Simulation summary

Crystal  Space group  System  Theory  Result  experiment
AgCu<sub>2</sub>Al  F-43m, cubic  -  DFT (PBEsol)  density 8.075 g/cm^3; avg. NN distance r<sub>NN</sub> 2.596 angstrom; lattice constant a 5.995 angstrom; mean bond length between the Al site and its 8 nearest neighbours 2.596 angstrom  -
Pb<sub>2</sub>ScNbO<sub>6</sub>  Pmm2, orthorhombic  -  DFT-LDA  density 8.128 g/cm^3; avg. NN distance r<sub>NN</sub> 2.029 angstrom; lattice constant a 3.977 angstrom; lattice parameter b 8.003 angstrom; length of lattice vector c 4.160 angstrom; mean bond length between the Sc site and its 5 nearest neighbours 2.043 angstrom  -
HgSnS<sub>2</sub>  P-6m2, hexagonal  -  rev-vdW-DF2  density 5.213 g/cm^3; avg. NN distance r<sub>NN</sub> 2.573 angstrom; lattice constant a 4.126 angstrom; length of lattice vector c 16.57 angstrom; mean bond length between the Hg site and its 3 nearest neighbours 2.446 angstrom  -
CSi<sub>5</sub>  Amm2, orthorhombic  -  DFT (PBE)  density 2.499 g/cm^3; avg. NN distance r<sub>NN</sub> 2.097 angstrom; lattice constant a 5.925 angstrom; lattice parameter b 3.584 angstrom; length of lattice vector c 19.08 angstrom; mean bond length between the C site and its 4 nearest neighbours 1.954 angstrom  -
HfZr<sub>2</sub>Zn  Fm-3m, cubic  -  DFT (PBE)  density 8.666 g/cm^3; avg. NN distance r<sub>NN</sub> 2.982 angstrom; lattice constant a 6.888 angstrom; mean bond length between the Zn site and its 8 nearest neighbours 2.982 angstrom  -
Mg<sub>10</sub>TlAs  Amm2, orthorhombic  -  DFT (PBEsol)  density 3.287 g/cm^3; avg. NN distance r<sub>NN</sub> 3.043 angstrom; lattice constant a 10.28 angstrom; lattice parameter b 3.242 angstrom; length of lattice vector c 15.83 angstrom; mean bond length between the Tl site and its 12 nearest neighbours 3.170 angstrom  -
sphalerite (ZnS)  -  +1.6% biaxial strain in the (001) plane  DFT (PBEsol)  density 4.156 g/cm^3; avg. NN distance r<sub>NN</sub> 2.330 angstrom; shortest bond length from S to its first coordination sphere 2.330 angstrom; longest S–neighbour distance in the first coordination sphere 2.330 angstrom; strain along the (001) plane normal -1.968 %  unstrained ZnS (β (cubic), F-43m): density = 4.1 g/cm³ (theoretical density)
MgAl<sub>2</sub>HfO<sub>6</sub>  P4/mmm, tetragonal  -  DFT (r2SCAN)  density 6.235 g/cm^3; avg. NN distance r<sub>NN</sub> 1.944 angstrom; lattice constant a 3.589 angstrom; length of lattice vector c 7.294 angstrom; mean bond length between the Mg site and its 12 nearest neighbours 2.649 angstrom  -
MnV<sub>2</sub>O<sub>6</sub>  C2/m, monoclinic  at 12 GPa  DFT (PBE)  density 4.538 g/cm^3; avg. NN distance r<sub>NN</sub> 1.760 angstrom; shortest bond length from V to its first coordination sphere 1.708 angstrom; longest V–neighbour distance in the first coordination sphere 2.095 angstrom; relative volume change -24.71 %  -
WSSe  P-6m2, hexagonal  P-6m2 order with 5% unlike pairs  PBE+D3(BJ)  density 8.771 g/cm^3; avg. NN distance r<sub>NN</sub> 2.462 angstrom; lattice constant a 3.215 angstrom; length of lattice vector c 24.94 angstrom  -
Cu2InScO4  P312  -  DFT (PBE)  density 5.361 g/cm^3; avg. NN distance r<sub>NN</sub> 1.925 angstrom; lattice constant a 5.709 angstrom; length of lattice vector c 11.55 angstrom  -
IrCo<sub>7</sub>  Fmmm, orthorhombic  -  DFT (PBEsol)  density 11.39 g/cm^3; avg. NN distance r<sub>NN</sub> 2.446 angstrom; lattice constant a 5.003 angstrom; lattice parameter b 7.067 angstrom; length of lattice vector c 9.973 angstrom; mean bond length between the Ir site and its 12 nearest neighbours 2.515 angstrom  -